Computed values

1. HfN (P6_3mc), P = 5 GPa: DFT (LDA) (remark: doubtful: it includes the strain energy of another functional's geometry) enthalpy relative to the P63/mmc structure 618.4 meV/atom
2. Re3B (Cmcm), at 20 GPa: DFT (LDA) density of states within about 0.2 eV of the Fermi level 0.534 states/eV per atom